Calculated properties

Calculations on cubic ordered Hf0.25Zr0.75N (Pm-3m) with PBEsol yield a cell volume per atom of 11.7 Å3/atom. With HSE06@PBE, we obtain for monoclinic ZrLa2BaO6 (P21/c) a theoretical min. direct gap of 4.029 eV. With PBE, we obtain for rhombohedral Al7PAs6 (R3m) (-1.2% strain applied along the [0001] axis) an average strain perpendicular to the loading direction of 0.246 %. Calculations on orthorhombic Hf2PbBaO6 (Amm2) with PBE yield an electron band mass of 0.92 m_0.